Simulation summary

compound & symmetry & case & theory & result \\
\hline
monoclinic Sc$_2$YLa$_3$O$_6$ & #12 & - & r2SCAN meta-GGA & average distance from Y to its 2 nearest neighbors 2.142 angstrom; average distance from Sc to its 2 nearest neighbors 2.018 angstrom \\
rhombohedral Co$_9$NbTa$_2$ & #166 & - & r2SCAN meta-GGA & bulk modulus B 269 GPa \\
triclinic CaSi$_2$O$_5$ & #2 & B substitutional on Si (BSi) (site 2 of 5), site fraction 1/8 & TASK & net spin magnetic moment per cell 1 Bohr magnetons; maximum spin magnetic moment on a single atom 0.677 Bohr magnetons \\
monoclinic ReLa$_2$LiO$_6$ & #14 & neutral Li-on-La antisite defect (LiLa), 40 atoms per supercell & r2SCAN meta-GGA & mean radial displacement of the defect's first coordination shell (positive outward) 0.057 angstrom; maximum atomic displacement in the host lattice 0.224 angstrom \\